Calculated properties

| Compound | Symmetry | Functional | Result |
|---|---|---|---|
| K3SnAs3 | Cm | r2SCAN+rVV10 | plasma frequency 1.02 eV; rms Fermi velocity 3.02 ×10⁵ m/s; resistivity times mean free path 161 ×10⁻¹⁶ Ω m²; lowest plasma frequency 0.68 eV; highest plasma frequency 1.45 eV; resistivity times mean free path along best axis 84.6 ×10⁻¹⁶ Ω m² |
| CrFe8 | I4/mmm | DFT (r2SCAN) | plasma frequency 4.64 eV; rms Fermi velocity 5.21 ×10⁵ m/s; resistivity times mean free path 13.2 ×10⁻¹⁶ Ω m²; lowest plasma frequency 4.53 eV; highest plasma frequency 4.84 eV; resistivity times mean free path along best axis 12.2 ×10⁻¹⁶ Ω m² |
| In₅IrY₃ | No. 189 | DFT (r2SCAN) | plasma frequency 3.05 eV; rms Fermi velocity 5.30 ×10⁵ m/s; resistivity times mean free path 28.9 ×10⁻¹⁶ Ω m²; lowest plasma frequency 2.79 eV; highest plasma frequency 3.17 eV; resistivity times mean free path along best axis 27.9 ×10⁻¹⁶ Ω m² |
| PdNi₃TiZr₂As₄ | No. 6 | DFT (r2SCAN) | plasma frequency 1.18 eV; rms Fermi velocity 2.10 ×10⁵ m/s; resistivity times mean free path 79.0 ×10⁻¹⁶ Ω m²; lowest plasma frequency 0.93 eV; highest plasma frequency 1.30 eV; resistivity times mean free path along best axis 62.4 ×10⁻¹⁶ Ω m² |
| Mn7GeN2 | P4/mmm | DFT (r2SCAN) | plasma frequency 3.39 eV; rms Fermi velocity 3.40 ×10⁵ m/s; resistivity times mean free path 15.5 ×10⁻¹⁶ Ω m²; lowest plasma frequency 3.29 eV; highest plasma frequency 3.44 eV; resistivity times mean free path along best axis 14.4 ×10⁻¹⁶ Ω m² |
| MoW₂Te₄S₂ | No. 156 | r2SCAN+rVV10 | plasma frequency 0.44 eV; rms Fermi velocity 1.80 ×10⁵ m/s; resistivity times mean free path 535 ×10⁻¹⁶ Ω m²; lowest plasma frequency 0.01 eV; highest plasma frequency 0.54 eV; resistivity times mean free path along best axis 357 ×10⁻¹⁶ Ω m² |
| In₃Y₁₀Te₃ | No. 189 | DFT (r2SCAN) | plasma frequency 1.51 eV; rms Fermi velocity 2.35 ×10⁵ m/s; resistivity times mean free path 57.4 ×10⁻¹⁶ Ω m²; lowest plasma frequency 1.30 eV; highest plasma frequency 1.86 eV; resistivity times mean free path along best axis 41.6 ×10⁻¹⁶ Ω m² |
| Sn₂In₃ | No. 71 | DFT (r2SCAN) | plasma frequency 9.10 eV; rms Fermi velocity 13.3 ×10⁵ m/s; resistivity times mean free path 8.36 ×10⁻¹⁶ Ω m²; lowest plasma frequency 8.98 eV; highest plasma frequency 9.20 eV; resistivity times mean free path along best axis 8.14 ×10⁻¹⁶ Ω m² |
| Pt₄Mg₃Ge₄ | No. 71 | DFT (r2SCAN) | plasma frequency 4.84 eV; rms Fermi velocity 7.16 ×10⁵ m/s; resistivity times mean free path 16.4 ×10⁻¹⁶ Ω m²; lowest plasma frequency 4.24 eV; highest plasma frequency 5.44 eV; resistivity times mean free path along best axis 14.7 ×10⁻¹⁶ Ω m² |
| CuPt₂Sc | No. 139 | DFT (r2SCAN) | plasma frequency 5.19 eV; rms Fermi velocity 6.94 ×10⁵ m/s; resistivity times mean free path 13.2 ×10⁻¹⁶ Ω m²; lowest plasma frequency 4.97 eV; highest plasma frequency 5.60 eV; resistivity times mean free path along best axis 11.2 ×10⁻¹⁶ Ω m² |
| NiMnScSi₂ | No. 119 | DFT (r2SCAN) | plasma frequency 1.93 eV; rms Fermi velocity 2.07 ×10⁵ m/s; resistivity times mean free path 31.2 ×10⁻¹⁶ Ω m²; lowest plasma frequency 1.79 eV; highest plasma frequency 2.17 eV; resistivity times mean free path along best axis 24.7 ×10⁻¹⁶ Ω m² |
| IrRhWV | No. 119 | DFT (r2SCAN) | plasma frequency 6.82 eV; rms Fermi velocity 5.83 ×10⁵ m/s; resistivity times mean free path 6.76 ×10⁻¹⁶ Ω m²; lowest plasma frequency 5.92 eV; highest plasma frequency 7.23 eV; resistivity times mean free path along best axis 5.79 ×10⁻¹⁶ Ω m² |
| ordered Sr₃Mg₁.₅Zn₀.₅ | No. 11 | DFT (r2SCAN) | plasma frequency 1.81 eV; rms Fermi velocity 2.26 ×10⁵ m/s; resistivity times mean free path 37.7 ×10⁻¹⁶ Ω m²; lowest plasma frequency 1.69 eV; highest plasma frequency 1.95 eV; resistivity times mean free path along best axis 33.1 ×10⁻¹⁶ Ω m² |
| In₂Zn₉La | No. 166 | DFT (r2SCAN) | plasma frequency 4.94 eV; rms Fermi velocity 7.43 ×10⁵ m/s; resistivity times mean free path 16.0 ×10⁻¹⁶ Ω m²; lowest plasma frequency 3.94 eV; highest plasma frequency 5.37 eV; resistivity times mean free path along best axis 13.6 ×10⁻¹⁶ Ω m² |
| AuNiSi₂ | No. 164 | DFT (r2SCAN) | plasma frequency 6.20 eV; rms Fermi velocity 7.81 ×10⁵ m/s; resistivity times mean free path 10.9 ×10⁻¹⁶ Ω m²; lowest plasma frequency 4.25 eV; highest plasma frequency 6.98 eV; resistivity times mean free path along best axis 9.19 ×10⁻¹⁶ Ω m² |
| Ru₆TiSi₅ | No. 65 | DFT (r2SCAN) | plasma frequency 2.58 eV; rms Fermi velocity 5.85 ×10⁵ m/s; resistivity times mean free path 45.2 ×10⁻¹⁶ Ω m²; lowest plasma frequency 2.02 eV; highest plasma frequency 2.97 eV; resistivity times mean free path along best axis 36.6 ×10⁻¹⁶ Ω m² |
| Sr7Nb6O21 | R-3 | DFT (r2SCAN) | plasma frequency 1.84 eV; rms Fermi velocity 3.86 ×10⁵ m/s; resistivity times mean free path 56.4 ×10⁻¹⁶ Ω m²; lowest plasma frequency 0.05 eV; highest plasma frequency 2.25 eV; resistivity times mean free path along best axis 37.6 ×10⁻¹⁶ Ω m² |
| La6Rh2Ir | P21/c | DFT (r2SCAN) | plasma frequency 1.89 eV; rms Fermi velocity 2.00 ×10⁵ m/s; resistivity times mean free path 30.0 ×10⁻¹⁶ Ω m²; lowest plasma frequency 1.78 eV; highest plasma frequency 1.94 eV; resistivity times mean free path along best axis 27.9 ×10⁻¹⁶ Ω m² |
| φ-AgIn2 | I4/mcm | DFT (r2SCAN) | plasma frequency 8.11 eV; rms Fermi velocity 12.4 ×10⁵ m/s; resistivity times mean free path 9.86 ×10⁻¹⁶ Ω m²; lowest plasma frequency 7.91 eV; highest plasma frequency 8.22 eV; resistivity times mean free path along best axis 9.73 ×10⁻¹⁶ Ω m² |
| AlMo₂Sc | No. 99 | DFT (r2SCAN) | plasma frequency 3.23 eV; rms Fermi velocity 4.41 ×10⁵ m/s; resistivity times mean free path 21.3 ×10⁻¹⁶ Ω m²; lowest plasma frequency 1.96 eV; highest plasma frequency 3.70 eV; resistivity times mean free path along best axis 16.3 ×10⁻¹⁶ Ω m² |
| Zn₃Pd₅ | No. 55 | DFT (r2SCAN) | plasma frequency 3.85 eV; rms Fermi velocity 5.61 ×10⁵ m/s; resistivity times mean free path 20.3 ×10⁻¹⁶ Ω m²; lowest plasma frequency 3.17 eV; highest plasma frequency 4.31 eV; resistivity times mean free path along best axis 16.8 ×10⁻¹⁶ Ω m² |
| LaSc2Ge4 | Immm | DFT (r2SCAN) | plasma frequency 2.17 eV; rms Fermi velocity 3.19 ×10⁵ m/s; resistivity times mean free path 35.8 ×10⁻¹⁶ Ω m²; lowest plasma frequency 1.79 eV; highest plasma frequency 2.65 eV; resistivity times mean free path along best axis 23.8 ×10⁻¹⁶ Ω m² |
| ZrHf₃Sc₂N₆ | No. 12 | DFT (r2SCAN) | plasma frequency 6.46 eV; rms Fermi velocity 8.52 ×10⁵ m/s; resistivity times mean free path 10.6 ×10⁻¹⁶ Ω m²; lowest plasma frequency 5.91 eV; highest plasma frequency 7.06 eV; resistivity times mean free path along best axis 9.19 ×10⁻¹⁶ Ω m² |
| ScCoNiSn | F-43m | DFT (r2SCAN) | plasma frequency 3.32 eV; rms Fermi velocity 5.26 ×10⁵ m/s; resistivity times mean free path 26.5 ×10⁻¹⁶ Ω m²; spin polarisation of current 96 % |
| NiMnZrSi₂ | No. 119 | DFT (r2SCAN) | plasma frequency 1.93 eV; rms Fermi velocity 2.06 ×10⁵ m/s; resistivity times mean free path 29.4 ×10⁻¹⁶ Ω m²; lowest plasma frequency 1.76 eV; highest plasma frequency 2.25 eV; resistivity times mean free path along best axis 23.9 ×10⁻¹⁶ Ω m² |
| CaCuAl2 | Cmcm | DFT (r2SCAN) | plasma frequency 4.77 eV; rms Fermi velocity 6.70 ×10⁵ m/s; resistivity times mean free path 16.0 ×10⁻¹⁶ Ω m²; lowest plasma frequency 4.19 eV; highest plasma frequency 5.10 eV; resistivity times mean free path along best axis 14.2 ×10⁻¹⁶ Ω m² |
| CaPd2Al2 | P4/nmm | DFT (r2SCAN) | plasma frequency 5.31 eV; rms Fermi velocity 6.56 ×10⁵ m/s; resistivity times mean free path 12.2 ×10⁻¹⁶ Ω m²; lowest plasma frequency 4.38 eV; highest plasma frequency 5.71 eV; resistivity times mean free path along best axis 10.3 ×10⁻¹⁶ Ω m² |
| IrAsO₄ | No. 109 | DFT (r2SCAN) | plasma frequency 1.52 eV; rms Fermi velocity 1.82 ×10⁵ m/s; resistivity times mean free path 52.8 ×10⁻¹⁶ Ω m²; lowest plasma frequency 1.14 eV; highest plasma frequency 1.67 eV; resistivity times mean free path along best axis 46.5 ×10⁻¹⁶ Ω m² |
| LaAu4Zn6 | P-6m2 | DFT (r2SCAN) | plasma frequency 5.26 eV; rms Fermi velocity 6.77 ×10⁵ m/s; resistivity times mean free path 12.8 ×10⁻¹⁶ Ω m²; lowest plasma frequency 4.37 eV; highest plasma frequency 6.69 eV; resistivity times mean free path along best axis 8.57 ×10⁻¹⁶ Ω m² |
| SnNbSb | No. 69 | DFT (r2SCAN) | plasma frequency 2.86 eV; rms Fermi velocity 4.60 ×10⁵ m/s; resistivity times mean free path 29.9 ×10⁻¹⁶ Ω m²; lowest plasma frequency 2.65 eV; highest plasma frequency 3.20 eV; resistivity times mean free path along best axis 23.9 ×10⁻¹⁶ Ω m² |
| ZnAg₂Mg₆ | No. 71 | DFT (r2SCAN) | plasma frequency 5.10 eV; rms Fermi velocity 8.29 ×10⁵ m/s; resistivity times mean free path 17.1 ×10⁻¹⁶ Ω m²; lowest plasma frequency 4.72 eV; highest plasma frequency 5.58 eV; resistivity times mean free path along best axis 14.8 ×10⁻¹⁶ Ω m² |
| PtV₂Si₂ | No. 127 | DFT (r2SCAN) | plasma frequency 0.55 eV; rms Fermi velocity 1.11 ×10⁵ m/s; resistivity times mean free path 201 ×10⁻¹⁶ Ω m²; lowest plasma frequency 0.50 eV; highest plasma frequency 0.57 eV; resistivity times mean free path along best axis 197 ×10⁻¹⁶ Ω m² |